{"compound": "α-cristobalite SiO2(101) with 4.9 single silanols per nm²", "system": "band of the O-H stretch of weakly hydrogen-bonded OH bonded to Al and Si (one mode per cell) at the reacting site after the step O-SiMe3* + AlMe2(OiPr) → O-AlMe(OiPr)* + SiMe4 (earlier: SiMe3(NMe2) binds at O-H and loses NMe2 as HNMe2), 1.6 nm² cell", "method": "PBEsol", "remark": "not checked against measurements; the product may have lower forms", "infrared intensity (per cell, field normal to the surface) [km/mol]": 0.3}
{"compound": "hydroxylated α-Al2O3(1-102), with 4.1 terminal OH and 4.1 bridging OH per nm²", "system": "band of the Si-O stretch of O bonded to Al and Si (mixed with the Al-O stretch of O bonded to Al and Si; one mode per cell) at the reacting site after the step O-H* + SiMe3(NMe2) → O-SiMe3* + HNMe2, 1.2 nm² cell", "method": "PBEsol", "remark": "not checked against measurements; the product may have lower forms; rough, from few k-points", "infrared intensity (per cell, summed over both in-plane directions) [km/mol]": 58}
{"compound": "otherwise hydrogen-terminated Si(110) surface", "system": "band of the bend of SiH bonded to three Si (2 modes per cell) beside the reacting site before the step SbH3(g) → SbH2* + H* (at two bonded surface atoms (bare Si and bare Si)), computational cell 1.3 nm² in area", "method": "PBEsol", "remark": "not checked against measurements", "infrared intensity (per cell, field normal to the surface) [km/mol]": 0.8}
{"compound": "β-Si₃N₄(0001) with NH₂ and NH coverages of 6.0 and 6.0 nm⁻²", "system": "band of the antisymmetric C-H stretch of CH3 bonded to N (the higher in wavenumber of 2 such; 2 modes per cell) at the reacting site after the step N-Hf(NH2)(NMe2)2* + NH3 → N-Hf(NH2)2(NMe2)* + HNMe2 (earlier: Hf(NMe2)4 binds at N-H and loses NMe2 as HNMe2, then NH3 replaces the grafted group's NMe2 with NH2, releasing HNMe2), computational cell 1.5 nm² in area", "method": "rev-vdW-DF2", "remark": "not checked against measurements; the product may have lower forms", "infrared intensity (per cell, field normal to the surface) [km/mol]": 7.2}
{"compound": "bare Ru(0001)", "system": "band of the antisymmetric deformation of CH3 bonded to Pt (6 modes per cell) at the reacting site after the step Pt(MeCp)Me3 → C9H15Pt* + H* (Pt(MeCp)Me3 dissociates at a C-H bond of the ring's methyl), 1.0 nm² cell", "method": "PBEsol", "remark": "not checked against measurements; the product may have lower forms", "infrared intensity (per cell, field normal to the surface) [km/mol]": 9.7}
{"compound": "hydrogen-terminated germanium (100)-(2×1) with one hydrogen atom at each end of every dimer", "system": "band of the symmetric N-C stretch of CH3 bonded to N (one mode per cell) at the reacting site after the step Ge-H* + SiMe3(NMe2) → Ge-NMe2* + SiHMe3, computational cell 1.3 nm² in area", "method": "rev-vdW-DF2", "remark": "not checked against measurements; the product may have lower forms", "infrared intensity (per cell, field normal to the surface) [km/mol]": 18}
{"compound": "amorphous HfO2 with 6.7 OH per nm²", "system": "band of the umbrella of CH3 bonded to Si (3 modes per cell) at the reacting site after the step O-H* + SiMe3(NMe2) → O-SiMe3* + HNMe2, 1.2 nm² cell", "method": "PBEsol", "remark": "not checked against measurements; one small patch, and a learned potential made the glass; the product may have lower forms; rough, from few k-points", "infrared intensity (per cell, summed over both in-plane directions) [km/mol]": 110}
{"compound": "zinc-blende ZnS(110), with one H2S for each top Zn, a third of them split into SH and H", "system": "band of the S-H stretch of hydrogen-bonded SH2 bonded to Zn (the lower in wavenumber of 2 such; one mode per cell) at the reacting site before the step S-H* + MoO2Cl2 → S-MoO2Cl* + HCl, 1.2 nm² cell", "method": "rev-vdW-DF2", "remark": "not checked against measurements", "infrared intensity (per cell, field normal to the surface) [km/mol]": 43}
{"compound": "bare Mo(110)", "system": "band of the antisymmetric Mo-C stretch of C bonded to Co, three Mo and O (the higher in wavenumber of 2 such; one mode per cell) at the reacting site after the step CoCp(CO)2 → Co(C5H5)(CO)* + CO*, 1.1 nm² cell", "method": "PBEsol", "remark": "not checked against measurements; the product may have lower forms", "infrared intensity (per cell, field normal to the surface) [km/mol]": 0.3}
{"compound": "bare Ir(111)", "system": "band of the C-C stretch of CH3 bonded to C (2 modes per cell) at the reacting site after the step ZnEt2 → ZnEt* + Et*, 1.0 nm² cell", "method": "rev-vdW-DF2", "remark": "not checked against measurements; the product may have lower forms", "infrared intensity (per cell, field normal to the surface) [km/mol]": 7.1}
{"compound": "clean Cu(111) surface", "system": "band of the wag of CH2 bonded to C and S (mixed with the rock of CH3 bonded to C; one mode per cell) at the reacting site after the step EtSH → SEt* + H* (EtSH dissociates at a bond to H), computational cell 0.9 nm² in area", "method": "rev-vdW-DF2", "remark": "not checked against measurements; the product may have lower forms", "infrared intensity (per cell, field normal to the surface) [km/mol]": 11}